Calculated properties

According to DFT-r2SCAN, Ag2MnGaO4 (C2/m) has a maximum atomic magnetic moment μ_max of 3.24 μB, a μ0M of 0.00 T and a min(E_non-FM) − EFM of -53 meV per magnetic atom.
According to DFT-r2SCAN, ZrVGe (I4/mmm) has a maximum atomic magnetic moment μ_max of 1.26 μB, a μ0M of 0.00 T, a Fermi-level spin polarization magnitude of 0.0 % and a min(E_non-FM) − EFM of -49 meV per magnetic atom.
According to DFT-r2SCAN, Cr6PtSi (Pm-3) has a maximum atomic magnetic moment μ_max of 2.60 μB, a μ0M of 0.00 T, a Fermi-level spin polarization magnitude of 0.0 % and a min(E_non-FM) − EFM of -162 meV per magnetic atom.
According to DFT-r2SCAN, CuCrVO5 (C2/c) has a maximum atomic magnetic moment μ_max of 2.31 μB, a μ0M of 0.00 T and a min(E_non-FM) − EFM of -1 meV per magnetic atom.
According to DFT-PBE, Na3MnCrS5 (C2/m) has a maximum atomic magnetic moment μ_max of 2.88 μB, a μ0M of 0.00 T and a min(E_non-FM) − EFM of -7 meV per magnetic atom.
At the DFT-r2SCAN level, Ba4Cu3ZrO9 (Pm-3n) shows a maximum atomic magnetic moment μ_max of 0.48 μB, a μ0M of 0.00 T and a min(E_non-FM) − EFM of -70 meV per magnetic atom.
At the DFT-r2SCAN level, HfCo5 (F-43m) shows a maximum atomic magnetic moment μ_max of 1.92 μB, a μ0M of 1.21 T, a Fermi-level spin polarization magnitude of 53 % and a min(E_non-FM) − EFM of 114 meV per magnetic atom.
At the DFT-r2SCAN level, MnCr2Se4 (Fd-3m) shows a maximum atomic magnetic moment μ_max of 4.24 μB, a μ0M of 0.85 T and a min(E_non-FM) − EFM of 37 meV per magnetic atom.
At the DFT-PBE level, UPd3Be2 (P6/mmm) shows a maximum atomic magnetic moment μ_max of 2.51 μB, a μ0M of 0.00 T, a Fermi-level spin polarization magnitude of 0.0 % and a min(E_non-FM) − EFM of -2 meV per magnetic atom.
At the r2SCAN+rVV10 level, Ni2Te (Cmcm) (remark: the magnetic order is undecided) shows a maximum atomic magnetic moment μ_max of 0.53 μB, a μ0M of 0.00 T, a Fermi-level spin polarization magnitude of 0.0 % and a min(E_non-FM) − EFM of -1.3 meV per magnetic atom.
According to DFT-r2SCAN, LuZrSn (Pnma) has a maximum atomic magnetic moment μ_max of 0.69 μB, a μ0M of 0.23 T, a Fermi-level spin polarization magnitude of 6 % and a min(E_non-FM) − EFM of 28 meV per magnetic atom.
At the DFT-r2SCAN level, CuCr3O8 (C2/m) shows a maximum atomic magnetic moment μ_max of 2.27 μB, a μ0M of 0.00 T and a min(E_non-FM) − EFM of -2 meV per magnetic atom.
At the DFT-PBE level, VMnFe2 (Fm-3m) shows a maximum atomic magnetic moment μ_max of 2.23 μB, a μ0M of 1.08 T, a Fermi-level spin polarization magnitude of 28 % and a min(E_non-FM) − EFM of 25.2 meV per magnetic atom.
According to DFT-r2SCAN, Pa4VSeS4 (R3m) (remark: the magnetic order is undecided) has a maximum atomic magnetic moment μ_max of 2.24 μB, a μ0M of 0.06 T and a Fermi-level spin polarization magnitude of 55 %.
At the r2SCAN+U level, CsCuNiF6 (Imma) shows a maximum atomic magnetic moment μ_max of 1.63 μB, a μ0M of 0.00 T, a Fermi-level spin polarization magnitude of 100 % and a min(E_non-FM) − EFM of -81 meV per magnetic atom.
According to r2SCAN+U, Li2MnF5 (C2/c) has a maximum atomic magnetic moment μ_max of 3.29 μB, a μ0M of 0.00 T and a min(E_non-FM) − EFM of -9 meV per magnetic atom.
At the DFT-r2SCAN level, Co3InPbSn (P6/mmm) shows a maximum atomic magnetic moment μ_max of 1.30 μB, a μ0M of 0.00 T, a Fermi-level spin polarization magnitude of 0.0 % and a min(E_non-FM) − EFM of -40 meV per magnetic atom.
According to DFT-r2SCAN, CsPdRuF6 (Imma) has a maximum atomic magnetic moment μ_max of 1.34 μB, a μ0M of 0.23 T and a min(E_non-FM) − EFM of 2 meV per magnetic atom.
At the DFT-r2SCAN level, KCrSn2O6 (P63/mcm) shows a maximum atomic magnetic moment μ_max of 2.44 μB, a μ0M of 0.00 T and a min(E_non-FM) − EFM of -12 meV per magnetic atom.
At the DFT-r2SCAN level, NiMnS2 (Pmc21) shows a maximum atomic magnetic moment μ_max of 4.03 μB, a μ0M of 0.46 T and a min(E_non-FM) − EFM of 39 meV per magnetic atom.
At the r2SCAN+rVV10 level, CsRuO3 (P-6m2) shows a maximum atomic magnetic moment μ_max of 1.02 μB, a μ0M of 0.00 T and a min(E_non-FM) − EFM of -142 meV per magnetic atom.
At the DFT-r2SCAN level, MnNi3H4 (Pm-3m) shows a maximum atomic magnetic moment μ_max of 3.13 μB, a μ0M of 0.00 T, a Fermi-level spin polarization magnitude of 0.0 % and a min(E_non-FM) − EFM of -58 meV per magnetic atom.
According to DFT-r2SCAN, CaCo2Ga3 (Cmcm) has a maximum atomic magnetic moment μ_max of 1.47 μB, a μ0M of 0.00 T, a Fermi-level spin polarization magnitude of 0.0 % and a min(E_non-FM) − EFM of -18 meV per magnetic atom.
According to r2SCAN+U, Mn2VO4 (C2/c) has a maximum atomic magnetic moment μ_max of 4.01 μB, a μ0M of 0.00 T and a min(E_non-FM) − EFM of -18 meV per magnetic atom.